{"compound": "supported Mn_3 cluster on bare ZrN(100)", "system": "lowest flat-lying form", "method": "r²SCAN+rVV10", "remark": "its magnetic state differs between methods", "shortest Mn-Mn bond length in the cluster [angstrom]": 2.85, "nearest-neighbour distance to surface N [angstrom]": 2.06, "Σq_Bader over the cluster atoms [e]": -0.08, "ms of the cluster (Hirshfeld, net) [μ_B]": 14.0, "adhesion energy relative to the free cluster frozen in its supported geometry (positive = bound) [eV]": 5.97}
{"compound": "adsorbed Mn3 cluster on an α-cristobalite SiO2(101) slab with areal densities of 2.4 nm⁻² for OSi(CH3)3 and 2.4 nm⁻² for OH", "system": "lowest flat-lying form", "method": "r²SCAN+rVV10", "remark": "the flat form isn't level", "shortest Mn-Mn bond length in the cluster [angstrom]": 2.78, "nearest-neighbour distance to surface H [angstrom]": 2.79, "Σq_Bader over the cluster atoms [e]": 0.12, "ms of the cluster (Hirshfeld, net) [μ_B]": 14.8, "adhesion energy relative to the free cluster frozen in its supported geometry (positive = bound) [eV]": 0.38}
{"compound": "a 4-atom Mn cluster on Cu(100)", "system": "lowest flat-lying form", "method": "r²SCAN+rVV10", "shortest Mn-Mn bond length in the cluster [angstrom]": 2.71, "nearest-neighbour distance to surface Cu [angstrom]": 2.49, "Σq_Bader over the cluster atoms [e]": 1.57, "ms of the cluster (Hirshfeld, net) [μ_B]": 0.0, "adhesion energy relative to the free cluster frozen in its supported geometry (positive = bound) [eV]": 9.40}
{"compound": "Mn_5/β-Si3N4(10-10) with surface NH2 and NH densities of 4.5 and 4.5 nm⁻², respectively", "system": "lowest flat-lying form", "method": "r²SCAN+rVV10", "remark": "the flat form isn't level", "shortest Mn-Mn bond length in the cluster [angstrom]": 2.50, "nearest-neighbour distance to surface N [angstrom]": 2.19, "Σq_Bader over the cluster atoms [e]": 0.18, "ms of the cluster (Hirshfeld, net) [μ_B]": 5.0, "adhesion energy relative to the free cluster frozen in its supported geometry (positive = bound) [eV]": 2.58}
{"compound": "Mn ad-cluster of 5 atoms on Rh(111)", "system": "lowest flat-lying form", "method": "DFT-PBEsol", "shortest Mn-Mn bond length in the cluster [angstrom]": 2.60, "nearest-neighbour distance to surface Rh [angstrom]": 2.44, "Σq_Bader over the cluster atoms [e]": 2.09, "ms of the cluster (Hirshfeld, net) [μ_B]": 4.2, "adhesion energy relative to the free cluster frozen in its supported geometry (positive = bound) [eV]": 14.74}